First-principles data

Calculations on Ca₃Mg₂Fe(CO₃)₆ (space group P-1, triclinic) with DFT-HSE06 yield a maximum absolute local magnetic moment on Fe (atomic-sphere integration) of 3.49 μ_B.
Calculations on K₂LaYS₄ (space group P2/m, monoclinic) with r2SCAN+rVV10 shifted to the HSE06 gap yield a long-wavelength refractive index of 2.14, a high-frequency dielectric constant of 4.59, an index of refraction n for 589 nm light of 2.24, a birefringence in the long-wavelength limit of 0.109, an optical birefringence at 589 nm of 0.136 and an Abbe coefficient of 15.
With DFT-r2SCAN, we obtain for MgVRhIr (space group P4mm) a number of 3d electrons per vanadium atom in filled states of 3.8, an EF-referenced center of mass of the occupied V 3d partial DOS of -2.70 eV, a number of 4d electrons per rhodium atom in filled states of 8.5, an EF-referenced center of mass of the occupied Rh 4d partial DOS of -2.89 eV, a number of 5d electrons per iridium atom in filled states of 8.2 and an EF-referenced center of mass of the occupied Ir 5d partial DOS of -3.30 eV.
Calculations on K2BaCeBr8 (space group Pmmm) with DFT-HSE06 yield a calculated direct gap Eg^dir of 1.27 eV and a calculated band gap including spin-orbit coupling of 1.02 eV.
Calculations on Mn₂O(BO₃) (space group P2₁/c, monoclinic) with r2SCAN+U yield a K/G of 2.54, a longitudinal speed of sound of 7.06 km/s, a transverse sound velocity of 3.59 km/s, an average sound velocity of 4.02 km/s, a Debye temperature (ΘD) of 550 K and a minimum lattice thermal conductivity of 1.7 W/mK.
Calculations on SrPdAu₂Ge (space group Imm2, orthorhombic) with DFT-r2SCAN yield a single-crystal elastic constant C44 of 23.7 GPa, a single-crystal elastic constant C55 of 25.6 GPa and a single-crystal elastic constant C66 of 22.1 GPa.
With DFT-r2SCAN, we obtain for MnCuZn₂ (space group Fm-3m, cubic) an unscreened plasma frequency of 7.41 eV, a Fermi velocity vF (rms) of 9.11 ×10⁵ m/s, a figure of merit ρ0λ of 9.33 ×10⁻¹⁶ Ω m² and a transport spin polarization Pt of 62 %.
Calculations on Y₄SbPSe₂ (space group P2/m, monoclinic) with r2SCAN+rVV10 yield a single-crystal elastic constant C11 of 139 GPa, a single-crystal elastic constant C12 of 39.3 GPa, a single-crystal elastic constant C13 of 55.1 GPa, a single-crystal elastic constant C22 of 145 GPa, a single-crystal elastic constant C23 of 57.4 GPa and a single-crystal elastic constant C33 of 128 GPa.
Calculations on ScTiNiCu (space group F-43m) with DFT-r2SCAN yield a Bader volume averaged over Sc sites of 10.4 Å3, a Bader volume averaged over Ti sites of 11.5 Å3, a Bader volume averaged over Ni sites of 19.7 Å3 and a Bader volume averaged over Cu sites of 18.4 Å3.
With r2SCAN+U, we obtain for BiFeSc₂O₆ (space group R3, rhombohedral) a critical temperature for antiferromagnetic order of 8.9 K, a MFA critical temperature Tc of 12 K, a paramagnetic Curie–Weiss temperature of -5.6 K, a magnon bandwidth of 1.6 meV, a maximum spin-wave velocity of 0.79 km/s and a minimum spin-wave velocity of 0.61 km/s.
Calculations on Fe₃(O₂)₄(PO₄)₂ (space group P-1, triclinic) with r2SCAN+U+rVV10 yield a single-crystal elastic constant C24 of 6.0 GPa, a single-crystal elastic constant C25 of -1.2 GPa, a single-crystal elastic constant C26 of 22.6 GPa, a single-crystal elastic constant C34 of 5.5 GPa, a single-crystal elastic constant C35 of 2.1 GPa and a single-crystal elastic constant C36 of 1.8 GPa.
With r2SCAN+rVV10, we obtain for Cr₂Te₂ICl (space group Pmm2, orthorhombic) an I magnetic moment of -0.03 μ_B.
Calculations on InAsTe₃ (space group P2₁/m, monoclinic) with HSE06 + spin-orbit coupling yield a me* (lightest direction) of 0.12 mₑ, an electron effective mass along the heaviest direction of 0.67 mₑ, an electron density-of-states effective mass of 0.25 mₑ and a Nc at 300 K of 3.1e+18 cm⁻³.
With DFT-r2SCAN, we obtain for Cr₃Al₄ (space group I4/mmm, tetragonal) a calculated VBM–CBM gap of 0.00 eV.
With r2SCAN+rVV10, we obtain for C₁₂H₁₄CdN₄O₇S (space group Cc, monoclinic) a Bader volume averaged over Cd sites of 14.9 Å3, a Bader volume averaged over C sites of 10.3 Å3, a Bader volume averaged over O sites of 16.0 Å3, a Bader volume averaged over N sites of 9.7 Å3, a Bader volume averaged over H sites of 5.6 Å3 and a Bader volume averaged over S sites of 23.2 Å3.
With r2SCAN+rVV10, we obtain for CoRuS₂ (space group P-4m2, tetragonal) a reflectance at 450 nm of 45 %, a reflectance at 550 nm of 49 %, a reflectance at 633 nm of 47 % and a reflectance at 650 nm of 47 %.